First-principles data

Crystal & Space group & Case & Functional & Remark & E$_{form}$ [eV atom⁻¹] \\
\hline
Sr$_4$RuGaO$_8$ & Cmmm & - & r²SCAN & not the ground state & -2.54 \\
MoW3Si4Ge4 & Immm & - & GGA-PBEsol & - & -0.25 \\
Sn$_8$Se$_7$S & P1 & - & r²SCAN+rVV10 & - & -0.48 \\
MgHgZn$_2$Se$_4$ & I$\bar{4}$ & - & HSE & - & -0.86 \\
In$_3$GaAl$_3$N$_7$ & Cm & - & vdW-DF & doubtful: it includes the strain energy of another functional's geometry & -0.69 \\
Mg2Pb3S4Se & R-3m & - & PET-MAD-S 1.6 (machine-learned potential) & - & -1.04 \\
In$_2$Al$_4$As$_3$Sb$_3$ & Cm & - & HSE & - & -0.36 \\
Pt$_3$S$_2$Te$_2$Se$_2$ & - & two-dimensional (2D) nanosheet & PET-MAD-S 1.6 (machine-learned potential) & - & -0.41 \\
MgNi2Al & P4/mmm & - & HSE & doubtful: it includes the strain energy of another functional's geometry & -0.47 \\
Sr$_4$Sb$_2$O & I4mm & - & GGA-PBEsol & - & -1.62 \\
Rh$_5$Pt$_3$ & P4/mmm & - & optB88-vdW & doubtful: it includes the strain energy of another functional's geometry & -0.01 \\
TiAuAl & P6$_3$/mmc & - & GGA-PBEsol & - & -0.55 \\